{"formula": "Sr2LaNbO6", "sg": "R-3", "xc": "MACE-MPA-0+D3(BJ) (machine-learned potential)", "volume [Å³ per atom]": 15.4}
{"formula": "MgCdTeS", "sg": "Pm", "xc": "evGW0@r2SCAN", "theoretical bandgap energy [eV]": 2.36}
{"formula": "Sc3SiSe2", "sg": "Immm", "xc": "r2SCAN", "volume [Å³ per atom]": 20.5}
{"formula": "CaSn2O5", "sg": "Cmcm", "xc": "HSE06", "formation energy per atom [eV per atom]": -1.99}
{"formula": "ZnNi2Sb", "sg": "Fm-3m", "xc": "OFR2", "DOS near EF (about ±0.2 eV) [states/eV per atom]": 0.351, "avg. Fermi velocity vF [10⁵ m/s]": 6.952}
{"formula": "NOClF4", "sg": "I4cm", "xc": "PET-OMAD-S+D3(BJ) (machine-learned potential)", "wavenumber of the lowest-lying optical phonon at the Brillouin zone centre (negative if imaginary) [cm^-1]": -29.97}
{"formula": "A15 V3Pt", "sg": "Pm-3n", "case": "-0.75% uniaxial deformation along [110]", "xc": "HSE06", "remark": "without LO-TO splitting", "highest phonon wavenumber at q = 0 (without LO–TO splitting) [cm^-1]": 282}
{"formula": "La4Ga2Si3Ge3", "sg": "C2", "xc": "WC", "DOS near EF (about ±0.4 eV) [states/eV per atom]": 0.419}